Computed values

| compound | case | method | remark | transition level above valence band of amorphous La2O3 (0/-1) [eV] |
|---|---|---|---|---|
| interstitial O near the interface of amorphous La2O3 on amorphous SiO2 | 4.8 Å into the amorphous SiO2 from interface 2, bonded to 1 O + 1 Si at charge 0, bonded to 2 Si at charge -2 | HISS | one site in one model; a metastable level in HSE06; the same calculation in HSE06 missed its lab check | 2.10 |